First-principles data

We ran r²SCAN on Se substituting for Br (next to 2 Ca and 1 Mn) in a sheet of Ca2MnBr6 (1 in 18) and found that its M_tot per cell is 14 μ_B and its max. atomic spin moment ms is 4.620 μ_B.

When the (100) facet of Rb2MnHgCl6 (space group Fm-3m) (7.2 Å film) is calculated with GGA-PBEsol (remark: not the ground state), the net spin moment is 0.30 μB per atom.

We ran MACE-MPA-0 (machine-learned potential) on RhPt4Cu7 (space group P-3m1) and found that its c44 is 56.13 GPa and its ν (Hill average) is 0.334.

When a neutral N interstitial in SrMg11Ni (space group P-1) (26-atom cell) is calculated with HSEsol, the density of states N(E) averaged over approximately EF ± 0.4 eV is 0.407 states/eV per atom.

We ran rVV10 on ZrFe4Ge2 (space group P42/mnm) (remark: doubtful: it includes the strain energy of another functional's geometry) and found that its formation enthalpy is -0.18 eV/atom.

When the (001) surface of K2VBr6 (space group C2/m) (11.8 Å film) is calculated with HSE06, the E_vac − E_VBM is 6.90 eV.

As measured, Cu2ZnSiS4 (Pmn21) has an optical gap of 3.25 eV (orthorhombic wurtz-stannite, optical band edge). When wurtz-stannite Cu2ZnSiS4 is calculated with DD-PBE0, the theoretical largest Eg near the Fermi energy is 2.538 eV and the theoretical ε(lowest unoccupied) − ε(highest occupied) is 2.538 eV.

We ran HSE03 on the (001) surface of Ti2Au (space group I4/mmm) (11.1 Å film) and found that its vacuum work function is 4.20 eV.